{"formula": "the aqueous cleavage of the Ge-O bond of Ge(OH)3-OGe(OH)3 (a cluster model of GeO2) by acid hydrolysis with H3O⁺", "case": "2 further explicit waters, etchant at 1 mol/L, an alternative to the lowest path found, associative path", "xc": "ωB97M-V/C-PCM//B3LYP-D4", "remark": "this method missed its lab check; probably too high, as the hydronium must stay beside the bond", "activation free energy at 25 °C (largest rise from the reactants or any earlier minimum) [kJ/mol]": 60.3}